Computed values

O2 on the oxygen-precovered (0001) surface of cobalt (1/4 monolayer O) by the mean of r²SCAN and BEEF-vdW → Ea for O2 dissociation 0.00 eV, O2 dissociative adsorption energy E_ads -3.14 eV, work function prior to adsorption of O2 5.73 eV